Computed values

According to DFT-r2SCAN, Ti3VC4 [Cmmm] has a cell volume per atom of 9.8 A^3/atom.
At the r2SCAN+rVV10 level, Im-3m Ta(110) on Pna21 LiB3O5(100) (remark: this method failed a lab check: work of separation) shows a work of separation per unit area of 1.20 J/m2.
At the r2SCAN+rVV10 level, a Dy2O3(110)/Cs2SnCl6(110) stack shows a work of separation per unit area of 0.320 J/m2, a d_min (film–substrate) of 2.75 Å and a potential step due to the interface dipole of -0.599 eV.
According to r2SCAN+rVV10, Fm-3m Xe(111) on P-3m1 AgScSe2(10-10) has a work of separation per unit area of 0.184 J/m2, a d_min (film–substrate) of 3.59 Å and a potential step due to the interface dipole of -0.481 eV.